Calculations on vacancy-mediated Ga diffusion in CoSi2 (cobalt disilicide) (Fm-3m, no. 225) (substituting for Si, as a complex with a vacant Si site) with RPBE on r2SCAN geometries (remark: not checked against measurements; a structure wasn't relaxed in its final electronic state; a saddle isn't fully relaxed; an upper bound; activation energies built on it missed their lab check) yield a migration energy for three-dimensional diffusion of 1.49 eV and a highest transition-state energy among the impurity hops, referenced to the ground-state impurity–vacancy complex of 0.95 eV. With DFT-r2SCAN, we obtain for diffusion of the pair of substitutional As and a vacancy on Si sites along the coincidence interface of tetragonal WSi2(110) with Ti-terminated TiN(111) (4:9 heterointerface supercell, azimuthal angle 0.2°, misfit strain of 1.2% and 0.4% accommodated in TiN) (remark: this method missed its lab check; an idealized interface) an energy barrier to migration along [-111] of 2.49 eV, a migration activation energy in-plane, at right angles to [-111] of 2.49 eV, a lowest-direction migration energy relative to bulk of 1.49 eV and a migration barrier in the easiest direction minus the bulk's, plus the segregation energy of 0.44 eV. Calculations on migration of the Fe interstitial in Ti2N (dititanium nitride) (P42/mnm, no. 136) with DFT-r2SCAN (remark: not checked against measurements) yield an activation energy for migration in the [001] direction of 0.31 eV, an upper limit on the migration energy for diffusion in all three dimensions of 2.19 eV and a formation energy of the highest transition state for Fe migration, referenced to bulk Fe of 4.13 eV. Calculations on vacancy-mediated Ag diffusion in TaN (tantalum(III) nitride) (P-62m, no. 189) (substituting for Ta, as a complex with a vacant Ta site) with DFT-r2SCAN (remark: not checked against measurements; activation energies built on it missed their lab check) yield an activation energy for migration in the [001] direction of 4.34 eV, an upper limit on the migration energy for diffusion in all three dimensions of 5.90 eV and a highest transition-state energy among the impurity hops, referenced to the ground-state impurity–vacancy complex of 4.34 eV. With DFT-r2SCAN, we obtain for vacancy-mediated Ti diffusion in Al3Ni2 (P-3m1, no. 164) (substituting for Ni, as a complex with a vacant Ni site) (remark: not checked against measurements; an upper bound; activation energies built on it missed their lab check) a migration barrier within the (001) plane of 2.51 eV, an upper limit on the migration energy for diffusion in all three dimensions of 3.17 eV and a highest transition-state energy among the impurity hops, referenced to the ground-state impurity–vacancy complex of 2.07 eV. With DFT-PBEsol, we obtain for diffusion of the interstitial N along the Σ9 (221)[1-10] symmetric tilt grain boundary in CsCl-type RuAl (remark: not checked against measurements) an energy barrier to migration along [1-10] of 1.44 eV, an energy barrier to migration along [11-4] of 1.99 eV, a lowest-direction migration energy relative to bulk of -0.36 eV and a migration barrier in the easiest direction minus the bulk's, plus the segregation energy of -1.04 eV. Calculations on migration of the Cr interstitial in Ti3SiC2 (titanium carbosilicide) (P63/mmc, no. 194) with RPBE on r2SCAN geometries (remark: not checked against measurements) yield a migration barrier within the (001) plane of 0.85 eV, an upper limit on the migration energy for diffusion in all three dimensions of 5.66 eV and a formation energy of the highest transition state for Cr migration, referenced to bulk Cr of 2.73 eV. Calculations on vacancy-mediated Nb diffusion in NiAl (nickel monoaluminide) (Pm-3m, no. 221) (substituting for Ni, as a complex with a vacant Ni site) with PBEsol on r2SCAN geometries (remark: not checked against measurements; an upper bound; activation energies built on it missed their lab check) yield a migration energy for three-dimensional diffusion of 2.67 eV and a highest transition-state energy among the impurity hops, referenced to the ground-state impurity–vacancy complex of 1.58 eV.